DFT results

crystal  space group  case  functional  substitutional energy [eV]
KSrRhH6  F-43m  Pt substituting for Rh, 1 in 8  SevenNet-l3i5 (machine-learned potential)  -0.4